First-principles data

PBEsol+D3 predicts that a sheet of CdI2 (-3% biaxial strain in its plane) has an E_strained − E_unstrained of 13.40 meV per atom and a mean normal membrane stress (tension positive) of -1.524 N/m.

MACE-MPA-0 (machine-learned potential) gives Al4CoRh2Ru (space group P4mm) a volume per atom of 13.1 Å^3/atom.

LDA gives MoPdSe4 (space group P2/m) (on the lattice of PtMoSe4) a N(E) within ~0.2 eV of EF of 0.637 states/eV per atom.

PW91 gives Ga2BiLaO6 (space group R3) (remark: doubtful: it includes the strain energy of another functional's geometry) a heat of formation of -2.07 eV per atom.

SevenNet-0 (machine-learned potential) predicts that MoCrO6 (space group P4mm) (remark: without LO-TO splitting) has an ω_max(Γ) of 1045 cm-1.

PET-OMAD-S (machine-learned potential) gives a sheet of Ga an average in-plane Young's modulus Y2D of 31.74 N/m.

PBE predicts that Sn6Ni2Co (space group I4/mmm) has a N(E) within ~0.2 eV of EF of 0.396 states/eV per atom.

PBEsol predicts that Ag2Cu2Al (space group R3m) (-0.8% biaxial strain in the (0001) plane) has a volume per atom of 14.3 Å^3/atom.